{"formula": "Na3CeY2S6", "sg": "C2/m", "xc": "r2SCAN meta-GGA", "distance to the next valence band of its spin [eV]": 2.03, "distance to the valence top of the other spin [eV]": 2.00}
{"formula": "Y2CoRuSi2", "sg": "P-4m2", "xc": "r2SCAN meta-GGA", "net moment [μB per atom]": 0.01}
{"formula": "C16H11F3O", "sg": "No. 2", "xc": "HSE06 hybrid DFT", "theoretical band gap [eV]": 3.35}
{"formula": "O4 Pb1 Sn1", "sg": "No. 65", "xc": "r2SCAN meta-GGA", "electron mass (along c) [m_e]": 0.13, "electron mass (along b) [m_e]": 0.14, "electron mass (along a) [m_e]": 0.15}